Simulation summary

B2GP-PLYP-D3(BJ)//ωB97X-D3(BJ) run on gas-phase ion-pair formation e⁻ + Zr(vinyl)Cl3 → ZrCl3⁻ + C2H3⁺ + e⁻ (remark: not checked against measurements; a ground state's spin is unsure; spin-contaminated) finished: thermochemical threshold energy at 0 K = 10.73 eV
B2GP-PLYP-D3(BJ)//ωB97X-D3(BJ) run on gas-phase dissociative electron attachment e⁻ + FeCp(CO)2 → FeCp(CO)⁻ + CO (remark: not checked against measurements; spin-contaminated) finished: thermochemical threshold energy at 0 K = 1.35 eV
ωB97M-V//ωB97X-D3(BJ) run on gas-phase dissociative ionization e⁻ + RhCp(CO)(CNMe) → RhCp(CO) + CNMe⁺ + 2 e⁻, CNMe: methyl isocyanide (remark: not checked against measurements; a ground state's spin is unsure) finished: thermochemical threshold energy at 0 K = 13.63 eV
ωB97M-V//ωB97X-D3(BJ) run on the gas-phase dissociative ionization e⁻ + ZnCl2(OMe2) → ZnCl(OMe2)⁺ + Cl + 2 e⁻ (remark: not checked against measurements) finished: thermochemical threshold energy at 0 K = 10.93 eV
B2GP-PLYP-D3(BJ)//ωB97X-D3(BJ) run on the gas-phase dissociative electron attachment e⁻ + SiBrI2 → SiI2 + Br⁻ (remark: not checked against measurements) finished: thermochemical threshold energy at 0 K = -0.92 eV
B2GP-PLYP-D3(BJ)//ωB97X-D3(BJ) run on process ZnI(g) + e⁻ → Zn(g) + I⁺(g) + 2e⁻ (remark: not checked against measurements) finished: thermochemical threshold energy at 0 K = 11.35 eV
ωB97M-V//ωB97X-D3(BJ) run on H atom elimination from CF3CHF upon gas-phase electron capture to leave the CF3CF⁻ anion, parent molecule: 1,2,2,2-tetrafluoroethyl radical (remark: not checked against measurements) finished: thermochemical threshold energy at 0 K = 2.25 eV
ωB97M-V//ωB97X-D3(BJ) run on gas-phase dissociative ionization e⁻ + Co(C2Me2)(CO)(NO) → Co(C2Me2)(CO)⁺ + NO + 2 e⁻, C2Me2: 2-butyne (remark: not checked against measurements; spin-contaminated) finished: thermochemical threshold energy at 0 K = 7.76 eV
ωB97M-V//ωB97X-D3(BJ) run on the gas-phase dissociative ionization e⁻ + ZnMe2(OMe2) → ZnMe(OMe2) + CH3⁺ + 2 e⁻ (remark: not checked against measurements) finished: thermochemical threshold energy at 0 K = 12.98 eV
ωB97M-V//ωB97X-D3(BJ) run on dissociative ionization of gaseous HfCl3(NiPr2) by electron impact to give HfCl3, rearranged NiPr2⁺ and 2 outgoing electrons (remark: not checked against measurements) finished: thermochemical threshold energy at 0 K = 9.43 eV
r2SCAN-D4//ωB97X-D3(BJ) run on the gas-phase dissociative ionization e⁻ + MoF5(NHtBu) → MoF4(NHtBu) + F⁺ + 2 e⁻ (remark: not checked against measurements) finished: thermochemical threshold energy at 0 K = 21.18 eV
ωB97M-V//ωB97X-D3(BJ) run on gas-phase dissociative electron attachment e⁻ + WO(OMe) → W(OMe) + O⁻ (remark: not checked against measurements; a ground state's spin is unsure) finished: thermochemical threshold energy at 0 K = 6.00 eV
r2SCAN-D4//ωB97X-D3(BJ) run on gas-phase dissociative ionization e⁻ + TeH(vinyl) → Te(vinyl)⁺ + H + 2 e⁻ (remark: not checked against measurements) finished: thermochemical threshold energy at 0 K = 10.77 eV
B2GP-PLYP-D3(BJ)//ωB97X-D3(BJ) run on gas-phase ion-pair dissociation e⁻ + BH2(PH3) → BH(PH3)⁺ + H⁻ + e⁻ (remark: not checked against measurements) finished: thermochemical threshold energy at 0 K = 10.54 eV
r2SCAN-D4//ωB97X-D3(BJ) run on gas-phase dissociative ionization e⁻ + RhH(chd) → Rh(chd) + H⁺ + 2 e⁻, chd: 1,3-cyclohexadiene (remark: not checked against measurements) finished: thermochemical threshold energy at 0 K = 16.71 eV
CCSD(T)//ωB97X-D3(BJ) run on H atom elimination from SbH2 upon gas-phase electron capture to leave the SbH⁻ anion (remark: not checked against measurements) finished: thermochemical threshold energy at 0 K = 1.35 eV